Calculated properties

At the HSE06 level, Cs2SeI4 (I4/mmm, #139) (with the lattice vectors of Cs2TeI4) shows a calculated energy band gap of 2.59 eV. According to r²SCAN, Mg2Si3GeO10 (P-1, #2) has a mass per unit volume of 3.800 g/cc, an average nearest-neighbour interatomic distance of 1.698 Å, an a-axis length of 5.182 Å, a b lattice parameter of 5.212 Å, a cell length c of 6.731 Å and a ⟨d⟩ from the Mg site to its 7 NNs of 2.199 Å. At the GGA-PBEsol level, MgTi3C (Pm-3m, #221) shows a Drude plasma energy ħω_p averaged over directions of 3.370 eV, a mean ρ_0 × λ over crystal directions of 14.50 10⁻¹⁶ Ω m², a Hill-averaged Poisson ratio of 0.203, a polycrystalline longitudinal elastic wave velocity v_l of 8.387 km/s, a transverse wave speed c_T in a polycrystalline solid of 5.117 km/s and a Θ_D (elastic) of 682.2 K. At the r²SCAN level, Mg3PbSe4 (Pmmm, #47) shows an atomic volume of 23.1 A^3/atom. According to LDA, Cu2GeS3 (copper germanium sulfide) (Cmc21, #36) has an effective mass of electrons of 0.09 mₑ. According to GGA-PBEsol, TiIrGe (P-6m2) (-1.5% uniaxial strain along [0001]) has an atomic volume of 14.6 A^3/atom. At the PET-OMAD-S (machine-learned potential) level, W2IrRh (Cmmm, #65) shows a polycrystalline shear modulus in the Voigt-Reuss-Hill approximation of 161.2 GPa, an E_Hill of 410.7 GPa, a Hill-averaged Poisson ratio of 0.274, a polycrystalline longitudinal elastic wave velocity v_l of 5.241 km/s, a transverse wave speed c_T in a polycrystalline solid of 2.925 km/s and a Θ_D (elastic) of 396.7 K. According to HSE06, CuS (P42/mmc) has a density of electronic states g(E) within roughly 0.4 eV on either side of the Fermi level of 0.333 states/eV per atom and a maximum zone-centre phonon frequency ω_max of the modelled cell of 312.5 cm-1. At the GGA-PBEsol level, HfTi3Ta4Ge4 (I4mm, #107) shows a ΔE_f of -0.51 eV/atom. At the PBEsol+DMFT level, Mo2PtCu (Pmm2, #25) shows a largest long-lived d-shell local moment in the paramagnetic state of 0.121 Bohr magnetons, a max. instantaneous d moment of 1.760 Bohr magnetons and a ratio of the quasiparticle effective mass to the band mass of 1.098. According to r²SCAN, Cu2HfSTe2 (C2/m, #12) has a ⟨d⟩ from the Hf site to its 9 NNs of 2.865 Å. According to r²SCAN, CaSn2Se3 (Immm, #71) has an atomic volume of 27.2 A^3/atom.